crystal; system; functional; remark; E_mix (reference: PbSe and PbS sheets of the same type) [meV per atom]
Pb2SeS; sheet; HSE06; doubtful: it includes the strain energy of another functional's geometry; 1.002